Calculated properties

1. OH-terminated amorphous HfO₂ (6.7 OH nm⁻²), reaction O-[C3H9Si]* + ZnEt2 → O-ZnEt* + [C3H9Si]Et (ZnEt2 = diethylzinc) at a full inhibitor layer of (dimethylamino)trimethylsilane (bound by SiMe3(NMe2) + H* → SiC3H9* + C2H7N; 2.5 per nm²), less one molecule per cell,, supercell area 1.19 nm², p_gas = 10 Pa: transition-state theory on ωB97M-V//r2SCAN+rVV10 (remark: not checked against measurements; one patch of a glass that a learned potential made; with estimated vibrations) log10 of the rate constant of the reaction from the adsorbed state in s⁻¹ (250 °C) -7.7